Calculated properties

HSE06 run on RbCuTeSe3 in P212121, temperature: 300 finished: lattice thermal conductivity in its best direction at 300 K by the Boltzmann equation in HSE06 = 0.62 W/(m K), mean lattice thermal conductivity with one isotope of each element at 300 K by the Boltzmann equation in HSE06 = 0.35 W/(m K), share of the heat-carrying phonons' scattering that is by four-phonon collisions at 300 K by the Boltzmann equation in HSE06 = 12.9 %, free path beyond which half of the heat is carried at 300 K by the Boltzmann equation in HSE06 = 6.2 nm, lattice thermal conductivity along a at 300 K by the Boltzmann equation in HSE06 = 0.62 W/(m K), lattice thermal conductivity along b at 300 K by the Boltzmann equation in HSE06 = 0.27 W/(m K)
an independent-particle absorption spectrum (r2SCAN+U+rVV10) run on LuCuO3 in Pnma finished: limiting solar efficiency of a film 30 nm thick = 25.9 %
r2SCAN+D4 run on Li4Au2Te3 in P-3m1, (01-11)-oriented surface (remark: perhaps lowered by a distortion) finished: surface energy = 0.25 J/m2
r2SCAN run on LiIr2SnGe2 in P63/mmc finished: density = 11.47 g/cm³, energy above competing phases = 34 meV/atom, cohesive energy = 4.84 eV/atom, states at Fermi level = 0.28 per eV per atom
perturbation theory (r2SCAN) run on HgIn2Te4 in R3, temperature: 600, bands: hse06, carriers: holes, doping: 19 finished: electronic permittivity, as AMSET was given it = 8.6
r2SCAN run on LaGaGeO5 in C2/c finished: volume = 12.5 Å³/atom
r2SCAN+rVV10 run on Sm3Ni6Sb5 in P-6 finished: density = 8.49 g/cm³, energy above competing phases = 40 meV/atom, states at Fermi level = 0.56 per eV per atom
r2SCAN run on Zr13Tc2 in I4/m finished: formation energy = -0.09 eV/atom